Simulation summary

Q: What does r2SCAN+rVV10//rev-vdW-DF2 give for CH<sub>3</sub>N(CH<sub>2</sub>)CH<sub>2</sub>CH<sub>2</sub>N(CH<sub>3</sub>)CH<sub>3</sub>* → CH<sub>3</sub>N(CH)CH<sub>2</sub>CH<sub>2</sub>N(CH<sub>3</sub>)CH<sub>3</sub>* + H* on Al/Co-terminated CoAl(110) (remark: the same calculation in rev-vdW-DF2 missed its lab check; the slab's lower magnetic state isn't used)?
A: The forward barrier E<sub>a</sub>,fwd, referenced to the adsorbed reactant is 0.27 eV.

Task: estimate the optB88-vdW//rev-vdW-DF2 result for the reaction Al(N(CH3)2)3* → Al(N(CH3)2)2* + N(CH3)2* on Al-terminated Al3Ta(110) (remark: the same calculation in rev-vdW-DF2 missed its lab check).
Answer: forward barrier E<sub>a</sub>,fwd, referenced to the adsorbed reactant 0.77 eV and saddle-point energy with respect to the gaseous reactant -2.21 eV